- GeTe4Zn2 in No. 121: r2SCAN+rVV10 magnetization M 0.0 μ_B/atom
- Mo13Se25 in R3: DFT-r2SCAN magnetization M 0.0 μ_B/atom
- O6Pb2Zr in No. 14: DFT-r2SCAN magnetization M 0.0 μ_B/atom
- As2Ba4Se in No. 55: DFT-r2SCAN magnetization M 0.0 μ_B/atom